Simulation summary

Compound	Symmetry	Case	Theory	Remark	Result
ZnGaInO4	P2/m	Mn_Ga center, Ga and Zn ordered in rows, charge 0, spin 2, about Cs symmetry, nucleus: Zn with 4 O at 1.97 to 2.03 Å, 3.13 Å from the atom with the most spin, mean of 2 alike	HSE06	the isotropic part lacks core polarization	isotropic part of the zinc-67 hyperfine coupling 1.90 MHz; ⁶⁷Zn dipolar hyperfine coupling T (A∥ = a_iso + 2T) 0.18 MHz
SiO2 (amorphous, dried, strained exposed Si, 1.4 free OH/nm²)	-	reaction HfCp(NMe2)3 → Hf(C5H5)(NMe2)2* + NMe2* (opening one of the surface's Si-O bonds; HfCp(NMe2)3 = (cyclopentadienyl)tris(dimethylamido)hafnium), 1.45 nm² supercell	ωB97M-V//r²SCAN+rVV10	not checked against measurements; one patch of a glass that a learned potential made; the slab has a lower form	reaction energy with the products still adsorbed, referenced to the separated reactants -3.91 eV
Cl at the Σ9 (221)[1-10] symmetric tilt grain boundary in fcc Ir	-	substituting for Ir, 2.25 solute atoms per nm²	LAK + Landauer transport	the same calculation in r2SCAN missed its lab check on pure metals' clean boundaries; may not be converged	change in specific resistance relative to the clean grain boundary 0.078 fΩ m²; resistance-area product 0.752 fΩ m²; mean probability of electron backscattering at the interface 59.2 %; area-normalized Landauer conductance 0.7866 ×10¹⁵ S/m²
reaction step from N(CH3)2* and HCOOH* to HN(CH3)2* and HCOO* on the Mo(321) facet	-	-	optB88-vdW//rev-vdW-DF2	not checked against measurements	energy change of the surface reaction, each species adsorbed on its own -0.28 eV
CH3NCH(ads) → CH3NC(ads) + H(ads) on the Ru(0001) surface	-	-	r²SCAN+rVV10//rev-vdW-DF2	the same calculation in rev-vdW-DF2 missed its lab check	activation energy from the adsorbed reactant 0.71 eV
amorphous HfO2 surface with an OH density of 6.7 nm⁻²	-	reaction MoO2Cl2 → MoO2Cl* + Cl* at a full inhibitor layer of 3-hexyne (bound by hexyne + H* → C6H11*; 2.5 per nm²), 1.19 nm² supercell	optB88-vdW//r²SCAN+rVV10	not checked against measurements; one patch of a glass that a learned potential made	reaction energy with the products still adsorbed, referenced to the separated reactants -0.69 eV
amorphous Si3N4 with 4.3×10¹⁴ cm⁻² NH2 and 4.3×10¹⁴ cm⁻² NH	-	pyridine adsorbed, 1.16 nm² surface unit cell, gas-phase pressure of 10 Pa	transition-state theory on optB88-vdW//r²SCAN+rVV10	not checked against measurements; one patch of a glass that a learned potential made; the slab has a lower form	log10 of the equilibrium fractional coverage of the molecular (non-dissociated) precursor state at 250 °C, ignoring its reactions -6.5
unmodified (10-10) surface of B4-type (wurtzite) ZnO	-	ligand transfer O* + BF3 → O-BF2* + F*, which hands F to a top Zn atom (originally bonded to 3 O), 1.34 nm² surface cell	r²SCAN+rVV10	-	length of the newly formed F-Zn bond in the product 1.93 angstrom; length of the newly formed B-O bond in the product 1.35 angstrom
6-atom Ag cluster on CH3-terminated Si(111), with one CH3 per top-layer Si atom	-	non-reacted adsorption configuration	HSE06+D3(BJ)//r²SCAN+rVV10	the same calculation in r2SCAN+rVV10 missed its lab check; may include a change of the surface itself	energy of the heaped or upright form less the flat-lying form 0.14 eV
(2,4-dimethylpentadienyl)(ethylcyclopentadienyl)ruthenium adsorbed on amorphous Al2O3 with 7.2 OH per nm²	-	molecular adsorption, coverage 0.90 nm⁻²	r²SCAN+rVV10	one small patch, and a learned potential made the glass; the surface is metastable, as it has a lower form	adsorption-induced deformation energy of the surface 0.05 eV; deformation energy of the adsorbate 0.05 eV; interaction energy (E_int) of the distorted fragments, adsorbate and surface -1.37 eV; nonlocal correlation contribution to the adsorption energy (dispersion) -0.66 eV
4H-SiC	-	Re_Si center, Si(k) site, total magnetization 2 μ_B (q = +1) and 1 μ_B (q = 0)	r2SCAN	such values missed their lab check	PL FWHM (0 K, electron capture, initial charge +1) 0.28 eV; PL FWHM (0 K, hole capture, initial charge 0) 0.30 eV
an extra Ru atom in amorphous SiOCN with 11% H	-	charge +2, Fermi level at mid-gap, mean over cells' lowest sites	DD-PBE0 on r²SCAN geometries	not checked against measurements; the glass is a bond-switching model	dissolution energy with respect to a free Ru atom -0.09 eV